Sn<sub>2</sub>PbSi (No. 11), As<sub>Pb</sub>, 1 in every 8 substituted / PBEsol / electronic DOS in a window of about ±0.4 eV centered on the Fermi energy 0.170 states/eV per atom
WP<sub>2</sub> (No. 36), (010) surface, slab thickness = 16.6 Å / MACE-MPA-0 (machine-learned potential) / surface energy 1.20 J/m²
CdZnSSe (No. 156), Al<sub>Cd</sub> (next to 1 S and 3 Se), 1 in every 8 substituted / LDA (remark: doubtful: it includes the strain energy of another functional's geometry) / substitution energy E<sub>sub</sub> -0.11 eV
AlInGa2O6 (R3) / HSE06@PBE / theoretical VBM–CBM gap 3.95 eV
LiCuBr<sub>2</sub> (No. 31), (100) surface, slab thickness = 4.0 Å / PBE / ionization energy 5.29 eV
anhydrite (CaSO<sub>4</sub>), (001) surface, slab thickness = 7.0 Å / LDA / ionization energy 7.41 eV
TiP2O7 (Pa-3), Ge substituting for P, 1 in 8 / PBEsol / length of lattice vector a 8.209 Å / avg. dopant–NN distance (4 neighbors) 1.726 Å / volume change per atom 1.706 %
AlIn<sub>2</sub>Ga<sub>2</sub>P<sub>5</sub> (No. 119) / LDA / theoretical largest eigenvalue gap in the neighborhood of the Fermi level 0.821 eV / theoretical HOMO-LUMO gap 0.821 eV
Fe<sub>2</sub>B (No. 140), (101) surface, slab thickness = 8.0 Å / PBE / electronic DOS in a window of about ±0.2 eV centered on the Fermi energy 0.732 states/eV per atom / spin polarization P close to the Fermi level -26.28 % / highest spin magnetic moment among all atomic sites 2.695 μB
MgZnSSe (P3m1), (11-20) surface, 8.1 Å film / r²SCAN / ionization energy 6.40 eV
1T-VTe<sub>2</sub> / rev-vdW-DF2 / magnetic moment 0.25 μ_B/atom
alpha-Sn, (111) surface, H-capped slab of thickness 15.1 Å / PBE / conduction band minimum below the vacuum level 4.22 eV
Ti<sub>2</sub>GeSi<sub>3</sub> (No. 5), (100) surface, slab thickness = 8.4 Å / PBEsol / surface energy 1.92 J/m²
In2AlP3 (P3m1), neutral Ar interstitial, 24-atom cell, from the pure elements / r²SCAN / formation energy E<sub>f</sub> 4.73 eV
Bi<sub>4</sub>S<sub>4</sub>Br<sub>3</sub>Cl (No. 6) / PBE+D3(BJ) / heat of formation -0.75 eV atom⁻¹
LiSbO<sub>2</sub> (No. 99), two-dimensional crystal, 2 layers thick / PBE0@PBE / theoretical direct band gap 3.939 eV
HgTe (No. 154), Zn<sub>Hg</sub>, 1 in every 12 substituted / PBE+D4 (remark: doubtful: it includes the strain energy of another functional's geometry) / substitution energy E<sub>sub</sub> -0.37 eV
GeSi<sub>2</sub>N<sub>4</sub> (No. 6), Sb<sub>Ge</sub> (site 2 of 2), 1 in every 4 substituted / PBE / length of lattice vector a 7.795 Å / length of lattice vector b 3.001 Å / c-axis lattice parameter 8.086 Å / avg. dopant–NN distance (4 neighbors) 2.027 Å / volume change per atom 3.146 %
Li<sub>2</sub>BaGa<sub>2</sub> (No. 139), (100) surface, slab thickness = 4.9 Å / WC / workfunction 1.63 eV
AuCuSn<sub>2</sub> (No. 164), (10-10) surface, slab thickness = 7.3 Å / PBEsol / workfunction 4.27 eV
HT-clinoenstatite MgSiO<sub>3</sub>, N<sub>O</sub> (3-fold site), 4.17% N substitution / LDA / cell spin magnetic moment 1 μB / highest spin magnetic moment among all atomic sites 0.818 μB
full-Heusler Ni<sub>2</sub>MnSb, Li<sub>Ni</sub>, 25% Li substitution / PBE / electronic DOS in a window of about ±0.4 eV centered on the Fermi energy 0.453 states/eV per atom / spin polarization P close to the Fermi level -10.55 % / cell spin magnetic moment 8.401 μB / highest spin magnetic moment among all atomic sites 3.691 μB
SnGeSe4 (P2/m), sheet, 2 layers / rev-vdW-DF2 (remark: doubtful) / electronic DOS in a window of about ±0.2 eV centered on the Fermi energy 0.127 states/eV per atom
Co<sub>2</sub>NiSi<sub>6</sub> (No. 164), (10-10) surface, slab thickness = 9.9 Å / PBE / workfunction 4.94 eV